Computed values

## RbErMgCl6 (P312)
r2SCAN+rVV10 results
incompressibility: 19 GPa

## ZnAlP2N5 (Cm)
r²SCAN results
incompressibility: 145 GPa

## ZrTi2B4C (R-3m)
r²SCAN results
incompressibility: 249 GPa

## Mg5Al6O14 (P2/m)
r²SCAN results
incompressibility: 183 GPa